DFT results

At the DD-RSH-CAM level, a Br atom occupying an As lattice site in luzonite-type Ga0.75Al0.25As (ordered alloy) shows a Br–Al nearest-neighbour bond length for charge +2 of 2.57 Å, a bromine displacement from the lattice site in the +2 charge state of 0.04 Å, a Br–Al nearest-neighbour bond length for charge 0 of 2.50 Å and a bromine displacement from the lattice site in the 0 charge state of 0.06 Å.